First-principles data

r²SCAN+rVV10 gives Na₂TlPaTe₄ (P2/m) a distance between the nearest protactinium and tellurium atoms of 2.93 angstrom, a distance between the nearest sodium and tellurium atoms of 3.14 angstrom and a distance between the nearest thallium and tellurium atoms of 3.29 angstrom.

r2SCAN meta-GGA predicts that PdPt₃In₄ (R3) has a (ρλ)_max (worst transport axis) of 20.8 ×10⁻¹⁶ Ω m².